Computed values

According to DFT-PBEsol, CSc2 (space group I41/amd) has an electronic density of states near the Fermi level (within about 0.2 eV) of 0.761 states/eV per atom, a direction-averaged Drude plasma frequency of 1.958 eV, a basal-plane Drude plasma energy ħω_p of 1.909 eV, a Drude ħω_p (c-axis component) of 2.050 eV, a ρ × λ (directional average) of 25.34 10⁻¹⁶ Ω m² and a resistivity–mean free path product in the basal plane of 23.23 10⁻¹⁶ Ω m².
At the DFT-HSE06 level, AgZnZr (space group P-6m2) shows an electronic density of states near the Fermi level (within about 0.2 eV) of 0.475 states/eV per atom and a Fermi velocity averaged over the Fermi surface of 4.719 10⁵ m/s.
At the DFT-PBEsol level, ordered InSe0.5S0.5 (space group R3m) (on the lattice of Y2SeS) shows an electronic density of states near the Fermi level (within about 0.2 eV) of 0.226 states/eV per atom and a Fermi velocity averaged over the Fermi surface of 5.366 10⁵ m/s.
According to SCAN, Au2RhZr (space group P4/mmm) has an electronic density of states near the Fermi level (within about 0.2 eV) of 0.848 states/eV per atom and a Fermi velocity averaged over the Fermi surface of 2.883 10⁵ m/s.
According to DFT (LDA), HfZrS2Te2 (space group Cm) (+2% biaxial strain in the (100) plane) has an electronic density of states near the Fermi level (within about 0.2 eV) of 0.100 states/eV per atom.
According to DFT-PBEsol, Hf2Sn (space group Cmmm) (-1% biaxial strain in the (100) plane) has an electronic density of states near the Fermi level (within about 0.2 eV) of 0.645 states/eV per atom, an energy difference ΔE with respect to the unstrained lattice of 1.841 meV atom⁻¹ and a mean in-plane stress σ∥ (positive = tensile) of -1.398 GPa.
At the DFT (LDA) level, NaCl-type AlP shows an electronic density of states near the Fermi level (within about 0.2 eV) of 0.346 states/eV per atom and a Fermi velocity averaged over the Fermi surface of 6.530 10⁵ m/s.
According to WC, AuMg4Rh (space group P4/mmm) (on the lattice of Mg4RhCu) has an electronic density of states near the Fermi level (within about 0.2 eV) of 0.264 states/eV per atom.
At the DFT-PBEsol level, B2 RuTi (space group Pm-3m) (+2.25% shear strain between [001] and [110]) shows an electronic density of states near the Fermi level (within about 0.2 eV) of 0.252 states/eV per atom, a Fermi velocity averaged over the Fermi surface of 7.334 10⁵ m/s, an energy difference ΔE with respect to the unstrained lattice of 2.006 meV atom⁻¹ and a shear stress component of 2.045 GPa.
At the r2SCAN+SOC level, NbRu3Si4 (space group R3) shows an electronic density of states near the Fermi level (within about 0.2 eV) of 0.508 states/eV per atom.
According to DFT (LDA), Mg3ZrIr4 (space group P4/mmm) has an electronic density of states near the Fermi level (within about 0.2 eV) of 0.364 states/eV per atom.
At the SCAN+rVV10 level, CMo2V (space group P63/mmc) (on the lattice of Ti2VC) shows an electronic density of states near the Fermi level (within about 0.2 eV) of 0.560 states/eV per atom, a DOS spin polarization near EF of 23.36 % and a largest local spin magnetic moment μ_spin of 1.171 Bohr magnetons.
At the r2SCAN+rVV10 level, NiTaP2 (space group P63/mmc) shows an electronic density of states near the Fermi level (within about 0.2 eV) of 0.388 states/eV per atom.
At the DFT-r2SCAN level, Ag3Cu (space group I4/mmm) shows an electronic density of states near the Fermi level (within about 0.2 eV) of 0.269 states/eV per atom and a Fermi velocity averaged over the Fermi surface of 13.28 10⁵ m/s.
According to DFT-r2SCAN, β-WB (space group Cmcm) has an electronic density of states near the Fermi level (within about 0.2 eV) of 0.370 states/eV per atom and a Fermi velocity averaged over the Fermi surface of 7.031 10⁵ m/s.
At the AM05 level, AlTe (space group Fm-3m) shows an electronic density of states near the Fermi level (within about 0.2 eV) of 0.437 states/eV per atom and a Fermi velocity averaged over the Fermi surface of 10.01 10⁵ m/s.
According to MS-B86bl, CoPd5 (space group P-62m) (+2.25% biaxial strain in the (10-10) plane) (remark: doubtful: the cells may be in different spin or electronic states, so their differences needn't come from the stated change) has an electronic density of states near the Fermi level (within about 0.2 eV) of 1.345 states/eV per atom, a DOS spin polarization near EF of -65.47 % and a largest local spin magnetic moment μ_spin of 2.311 Bohr magnetons.
According to AM05, HgTe2Zr (space group R-3m) (remark: doubtful: it relaxed to a cell whose proportions differ from the given one's by over 8%) has an electronic density of states near the Fermi level (within about 0.2 eV) of 0.290 states/eV per atom and a Fermi velocity averaged over the Fermi surface of 5.213 10⁵ m/s.
At the DFT-HSE06 level, Mg2NSnY (space group P4/mmm) shows an electronic density of states near the Fermi level (within about 0.2 eV) of 0.061 states/eV per atom.
According to LAK, BiGa2Sr (space group P4/mmm) has an electronic density of states near the Fermi level (within about 0.2 eV) of 0.470 states/eV per atom.
According to OFR2, Ge2PtS2Te (space group P3m1) has an electronic density of states near the Fermi level (within about 0.2 eV) of 0.596 states/eV per atom.
At the LDA (VWN) level, Au3InSc4 (space group R-3m) (+2% biaxial strain in the (10-10) plane) shows an electronic density of states near the Fermi level (within about 0.2 eV) of 0.880 states/eV per atom.
According to rVV10, PtS2Te2Ti (space group P3m1) (on the lattice of SnPtS2Te2) has an electronic density of states near the Fermi level (within about 0.2 eV) of 0.796 states/eV per atom.
At the r2SCAN+SOC level, AuIn3Sr2 (space group Cm) shows an electronic density of states near the Fermi level (within about 0.2 eV) of 0.452 states/eV per atom.
At the rev-vdW-DF2 level, SiSn3Sr (space group Fmm2) (on the lattice of SrAlSn3) (remark: doubtful: this method may have relaxed the cell to another structure than the given one) shows an electronic density of states near the Fermi level (within about 0.2 eV) of 0.414 states/eV per atom.
According to DFT-HSE06, Mo6OSn2 (space group P-3m1) has an electronic density of states near the Fermi level (within about 0.2 eV) of 0.447 states/eV per atom.
At the mBEEF level, AlB2-type B2Mg (+1.5% uniaxial strain along [11-20]) shows an electronic density of states near the Fermi level (within about 0.2 eV) of 0.216 states/eV per atom, a Fermi velocity averaged over the Fermi surface of 8.603 10⁵ m/s, an energy difference ΔE with respect to the unstrained lattice of 2.604 meV atom⁻¹ and a uniaxial tensile stress (negative in compression) of 6.355 GPa.
According to DFT-HSE06, Ge3SiVW (space group Amm2) has an electronic density of states near the Fermi level (within about 0.2 eV) of 0.280 states/eV per atom.
According to DFT-HSE06, TiTaCoAl5 (space group P4/mmm) (remark: not the ground state) has an electronic density of states near the Fermi level (within about 0.2 eV) of 0.304 states/eV per atom, a DOS spin polarization near EF of -21.89 %, a Hill shear modulus of 87.28 GPa, a Young's modulus E in the Hill approximation of 212.5 GPa, an elastic tensor component C11 of 198.8 GPa and an elastic tensor component C12 of 117.2 GPa.
According to DFT-r2SCAN, GaHfZnZr (space group I-4m2) has an electronic density of states near the Fermi level (within about 0.2 eV) of 0.659 states/eV per atom and a Fermi velocity averaged over the Fermi surface of 3.913 10⁵ m/s.
At the DFT-PBEsol level, Mg4ZrAg (space group P4/mmm) shows an electronic density of states near the Fermi level (within about 0.2 eV) of 0.527 states/eV per atom, a Hill shear modulus of 34.36 GPa, a Young's modulus E in the Hill approximation of 85.62 GPa, an elastic tensor component C11 of 89.78 GPa, an elastic tensor component C12 of 45.17 GPa and an elastic tensor component C13 of 44.43 GPa.
At the r2SCAN+rVV10 level, PtRh2Ru (space group I-4m2) (+1.5% uniaxial strain along [001]) shows an electronic density of states near the Fermi level (within about 0.2 eV) of 1.157 states/eV per atom, a Fermi velocity averaged over the Fermi surface of 4.650 10⁵ m/s, an energy difference ΔE with respect to the unstrained lattice of 3.087 meV atom⁻¹ and a uniaxial tensile stress (negative in compression) of 4.939 GPa.